Q: What does GGA-PBE give for NiSi (space group P6$_3$/mmc, hexagonal)?
A: The calculated density is 4.648 g/cm³, the nearest-neighbor distance averaged over all atoms is 2.252 angstrom, the cell length a is 3.987 angstrom, the c-axis lattice parameter is 4.504 angstrom and the minimum Ni–neighbor distance d$_{min}$ is 2.252 angstrom.
In the lab, NiSi (Pnma) shows a density of 5.99 g/cm³.